First-principles data

DFT-PBEsol predicts that Ir at the Co position (Ir(Co)) (site 1 of 2) in rhombohedral BaCoO3 (barium cobalt oxide) (R-3m, No. 166) (site fraction 1/6) has a length of lattice vector a of 5.608 Å, a length of lattice vector c of 20.84 Å, an average distance from the dopant site to its 6 nearest neighbors of 1.938 Å and a volumetric strain based on volume per atom of 2.971 %.
optPBE-vdW predicts that a neutral Sb-on-As antisite defect (Sb(As)) (site 3 of 4) in monoclinic Ga2AlAs2Sb (Pm, No. 6) (24-atom supercell) has a calculated gap between the highest occupied and lowest unoccupied levels of 0.034 eV.
r²SCAN+rVV10+SOC predicts that Zn at the In position (Zn(In)) in monoclinic InGa3N2Sb2 (C2, No. 5) (site fraction 1/4) has a D(E) averaged from about 0.4 eV below to about 0.4 eV above E_F of 0.190 states/eV per atom.
r²SCAN+SOC gives Ti at the Hf position (Ti(Hf)) in rhombohedral Be-Hf compound Be17Hf2 (R-3m, No. 166) (site fraction 1/4) a D(E) averaged from about 0.4 eV below to about 0.4 eV above E_F of 0.158 states/eV per atom.
DFT (r2SCAN) gives monoclinic Tl4In3GaC6 (thallium indium gallium carbide) (Pm, No. 6) an E_f of 1.17 eV atom⁻¹.
DFT (r2SCAN) predicts that the (010) monoclinic La6PAs5 surface (C2/m, No. 12) (d_slab = 6.5 Å) has a mean NN distance of 3.016 Å, a distance between the top and bottom atomic planes of the slab of 4.313 Å and a shortest interatomic distance d_min of 2.954 Å.
r²SCAN+rVV10 predicts that monoclinic Ba2CuAsO (P21/m, No. 11) has an E_f of -1.62 eV atom⁻¹.
DFT (LDA) gives rhombohedral InAlS3 (indium aluminum sulfide) (R3c, No. 161) an atomic volume of 18.9 Å³/atom.
MACE-MPA-0 (machine-learned potential) gives the (0001) surface of ilmenite-type ZnSnO3 (R-3) (9.4 Å film) a surface energy σ of 0.48 J m-2.
DFT (LDA) gives the (010) monoclinic CaBiO2Cl surface (P21/m, No. 11) (d_slab = 6.1 Å) (remark: doubtful: it includes the strain energy of another functional's geometry) a surface energy σ of 0.74 J m-2.
DFT-PBEsol predicts that the (100) surface of Ag4Zn5 (I4/mmm) (16.5 Å film) has a work function φ of 4.26 eV.
hybrid DFT (HSE06) predicts that a (10-10)-oriented surface of hexagonal Mg2RhSi (magnesium rhodium silicide) (P63/mmc, No. 194) (d_slab = 10.8 Å) has a calculated band gap E_g of 0.00 eV.
DFT-PBEsol predicts that orthorhombic MnBiSe2Br (Pnma, No. 62) (remark: not the ground state) has a max. atomic spin moment m_s of 4.353 μ_B.
hybrid DFT (HSE06) gives Zn at the Li position (Zn(Li)) in monoclinic RbLiMoO4 (rubidium lithium molybdenum oxide) (Cc, No. 9) (site fraction 1/4) a calculated largest energy gap near the Fermi level of 3.831 eV, a calculated gap between the highest occupied and lowest unoccupied levels of 1.540 eV, a total spin moment per cell of 1 μ_B and a max. atomic spin moment m_s of 0.476 μ_B.
DFT (r2SCAN) predicts that a neutral Ga-on-Hf antisite defect (Ga(Hf)) in tetragonal Hf-Mo-Ga compound Hf2MoGa5 (I4/mmm, No. 139) (32-atom supercell) has an average outward displacement of the defect's nearest neighbors of -0.040 Å and a largest host-atom relaxation distance of 0.260 Å.
optB88-vdW predicts that tetragonal CuHg2GaTe4 (copper mercury gallium telluride) (I-42m, No. 121) has a calculated gap between the highest occupied and lowest unoccupied levels of 0.000 eV.